| compound | space group | theory | result |
|---|---|---|---|
| LaPtAgAl5 | Imm2 | DFT (r2SCAN) | mean interband ε2 from 800 to 2500 nm 27 |
| monoclinic Na2 Pa1 Pu1 Se4 | P2/m, #10 | r2SCAN+rVV10 | resistivity times mean free path along worst axis 272 ×10⁻¹⁶ Ω m²; spin polarisation of current 100 % |
| LiBaLaBr6 | P-31c | r2SCAN+rVV10 shifted to the HSE06 gap | onset of direct absorption at 1 per μm 5.66 eV; calculated onset above band gap 0.09 eV; onset of direct absorption at 10 per μm 5.76 eV; direct absorption at 589 nm 0.00 per μm; efficiency of an ideal solar cell 0.5 μm thick by direct absorption 0.0 % |
| rhombohedral Ce1 La4 N8 Th3 | R-3m, #166 | DFT (r2SCAN) | volume 17.8 Å³ per atom |
| orthorhombic Au1 Ba1 Ca1 N1 | Cmcm, #63 | DFT (r2SCAN) | mean Bader charge (Ba) 1.31 e; mean Bader charge (Ca) 1.41 e; mean Bader charge (Au) -0.79 e; mean Bader charge (N) -1.92 e |
| monoclinic I8 In2 Pb1 | C2/m, #12 | r2SCAN+rVV10 | mean Bader basin volume (Pb) 26.9 Å³; mean Bader basin volume (In) 21.6 Å³; mean Bader basin volume (I) 51.3 Å³ |
| monoclinic B2 Eu1 Ga2 O7 | C2, #5 | DFT (r2SCAN) | formation energy -2.50 eV per atom |
| monoclinic Ag1 Au2 Sn4 | C2/m, #12 | DFT (r2SCAN) | width of hyperbolic range 0.00 eV; mean interband ε2 from 800 to 2500 nm 60 |